First-principles data

crystal & space group & system & functional & remark & result & experiment \\
\hline
KSrLaTi2ReO9 & P3c1 & - & r2SCAN+U & - & elastic shear modulus 98 GPa; E-modulus 251 GPa & - \\
CuFeIn2O5 & P-6m2 & - & r2SCAN+U+rVV10 & - & spin-spiral stabilization energy relative to the most stable collinear configuration 13.7 meV per magnetic atom; twist rate of the spin spiral 739 ° per nm; spin-spiral wavelength λ 5 Å; angular deviation δθ from collinearity for the nearest twisted spin pair in the magnetic spiral 60 deg & - \\
P3N5 & Pna21 & (100) slab & DFT (r2SCAN) & may be polar & surface energy σ 1.37 J m-2 & - \\
In2Ti2O7 & C2/m & (111) slab & DFT (r2SCAN) & - & surface energy σ 1.07 J m-2 & - \\
Ti7B10C2 & R-3m & - & DFT (r2SCAN) & - & magnetic moment per atom 0.00 μB/atom & - \\
Er2MoO5 & P42/m & - & DFT (r2SCAN) & 4f moments left out & magnetic moment per atom 0.00 μB/atom & - \\
Ti4MoNi3 & Pmm2 & (110) slab, spin polarisation off & DFT (r2SCAN) & perhaps lowered by a distortion & surface energy σ 1.95 J m-2 & - \\
CuCrSnSe4 & Imma & - & hybrid DFT (HSE06) & - & calculated minimum vertical gap between the valence and conduction bands 0.55 eV; calculated band-gap energy (incl. SOC) 0.50 eV & CuCrSnSe4 (cubic, Fd-3m): band gap 0.5 eV \\
CaCuVOF6 & Ima2 & - & DFT (r2SCAN) & - & mean atomic volume 14.3 Å³ per atom & - \\
NiZr2O5 & P21/c & - & r2SCAN+U & - & maximum local magnetic moment 1.64 Bohr magnetons; volume magnetization μ_0M 0.00 T; E(lowest non-FM order) − E(FM) -62 meV per magnetic atom & - \\
Cu2O(SeO4) & C2/c & - & hybrid DFT (HSE06) & - & average altermagnetic splitting ⟨ΔE⟩ from HSE06 0.075 eV & - \\
LaMgNiN3 & Pmmn & - & DFT (r2SCAN) & - & formation energy from the elements -0.49 eV per atom & - \\